Sc2ZnB6 [Pmma], spin-orbit: if heavy
functional: phonons alone in r2SCAN, at 300 K
phonon-limited resistivity at 300 K: 13.57 μΩ cm
mean free path of electrons at 300 K in r2SCAN, with any correction for spin-orbit coupling: 13.6 nm

LiMoO2 [P-1]
functional: perturbation theory (r2SCAN)
electronic permittivity, as AMSET was given it: 9.7

Na4In3AlTe8 [Cc]
functional: Meep, on r2SCAN+rVV10 with the gap of HSE06
wire-grid extinction ratio at 248 nm: 47.9 dB
wire-grid transmittance at 248 nm: 40 %

SiAs4S8 [I-4]
functional: r2SCAN meta-GGA
electronic permittivity by r2SCAN: 5.37

TlYSe4 [I4/mcm]
functional: HSE06 hybrid DFT
calculated band gap: 1.1 eV

magnesium silicon arsenide(001) [P41212]
functional: r2SCAN meta-GGA
surface energy: 0.6 J/m²

InBP2 [I-42d], temperature: 300, bands: hse06, carriers: holes, doping: 19
functional: phonons at Γ and the response to a field (r2SCAN+rVV10)
static permittivity, as AMSET was given it: 12.8
polar phonon's effective energy: 30 meV

WBO3 [R-3c], temperature: 300
functional: r2SCAN+U
remark: without scattering by spins
lattice thermal conductivity in its best direction at 300 K by the Boltzmann equation in r2SCAN+U: 36.11 W/(m K)
mean lattice thermal conductivity with one isotope of each element at 300 K by the Boltzmann equation in r2SCAN+U: 36.10 W/(m K)
lattice thermal conductivity along a at 300 K by the Boltzmann equation in r2SCAN+U: 36.11 W/(m K)
lattice thermal conductivity along b at 300 K by the Boltzmann equation in r2SCAN+U: 36.11 W/(m K)
lattice thermal conductivity along c at 300 K by the Boltzmann equation in r2SCAN+U: 33.61 W/(m K)

Mg2HfZr2 [I4/mmm]
functional: r2SCAN meta-GGA
net moment: 0.0 μB per atom

BaCa8Pd [P-31m]
functional: r2SCAN meta-GGA
density: 2.26 g/cm³
energy above competing phases: 19 meV/atom
cohesive energy: 2.43 eV/atom
states at Fermi level: 0.84 per eV per atom

half-Heusler LiInSi
functional: r2SCAN+rVV10 with the gap of HSE06, with independent particles
film's extinction coefficient k at 365 nm: 2.92
film's refractive index n at 365 nm: 4.52

monocalcium aluminate [P21/m]
functional: HSE06 hybrid DFT
remark: with a line 75% as strong at 253 cm⁻¹
frequency of the strongest Raman line in HSE06: 449 cm⁻¹

KBa2Sb2O7(001) [I4/mmm]
functional: r2SCAN meta-GGA
surface energy: 0.4 J/m²

TiV3O [P4mm]
functional: r2SCAN meta-GGA
volume: 12 Å³ per atom

MnFeSi2 [P21], double counting: fixed, bands: pbesol, kelvin: 600
functional: PBEsol+DMFT at 600 K with a fixed double counting
resistivity's change with a tenth of the assumed scattering rate: 22 %
paramagnet's power factor at 600 K by DMFT: 0.8 μW/(cm K²)
paramagnet's electronic thermal conductivity at 600 K by DMFT: 6.4 W/(m K)

Ta2MoFe [Fm-3m]
functional: r2SCAN meta-GGA
bulk modulus: 220 GPa